Simulation summary

* Sn5PbTe6 (space group P-31m): PBEsol formation energy -0.25 eV/atom
* NaLiH2Se2 (space group P1): r²SCAN density 2.499 g/cm³, mean distance to the nearest neighbour 1.901 Å, mean distance from Li to its 12 nearest neighbours 3.180 Å, mean distance from Na to its 12 nearest neighbours 3.226 Å
* ScInN2 (space group R-3m): revTPSS hole mass (harmonic mean over directions) 0.404 m_e
* LaScS2 (space group R3m): vdW-DF3-opt1 formation energy -2.17 eV/atom
* Ca4AsSbO (space group I4mm), under biaxial strain of -0.8% in the (100) plane: evGW@r2SCAN theoretical smallest direct gap 2.839 eV
* Ga2TeSSe (space group Cc): PET-OMat-S (machine-learned potential) bulk modulus 23 GPa
* GaSbSe4 (space group P-42c): HSE06+D3 (remark: without LO-TO splitting) highest zone-center phonon 300 cm-1
* YSc3Ag4 (space group P4/mmm): PBEsol (remark: without LO-TO splitting) highest zone-center phonon 212 cm-1
* YVS4 (space group I41/a): HLE17 electron effective mass 1.64 m_e
* CdSnSb2 (space group I-42d), +2.4% biaxial strain in the (100) plane: PBEsol (remark: doubtful: differences from other cells or methods may come from unequal k-meshes, smearings or other settings; without LO-TO splitting) highest zone-center phonon 173 cm-1
* cubic ZrP: PET-OMAD-S (machine-learned potential) bulk modulus 139 GPa
* KRb3Pt2H4 (space group P-4m2): PBEsol (remark: without LO-TO splitting) highest zone-center phonon 2003 cm-1